Computed values

WCO (space group C2/m) by r²SCAN → mean distance d_avg of the 15 nearest atoms from the O site 2.535 Å